Crystal  Symmetry  Theory  Result
SnGe4Se5  Pnma  r2SCAN+rVV10  D_calc 5.48 g cm⁻³; energy above the lowest-energy combination of other phases 25 meV per atom; energy of cohesion 3.59 eV per atom
Pd5GeSb  P4/mmm  vdW-DF-cx  D_calc 10.76 g cm⁻³; energy above the lowest-energy combination of other phases 27 meV per atom; DOS at the Fermi level 0.40 per eV per atom
CoRe3W  Amm2  r2SCAN  D_calc 18.77 g cm⁻³; energy above the lowest-energy combination of other phases 180 meV per atom; energy of cohesion 6.90 eV per atom; DOS at the Fermi level 0.83 per eV per atom
TiMn5O12  C2/m  HSE06  D_calc 5.11 g cm⁻³; energy above the lowest-energy combination of other phases 14 meV per atom